Q: What does PBE give for Au3Ga3Bi2 (space group Pmm2)?
A: The V/N is 25.0 A^3/atom.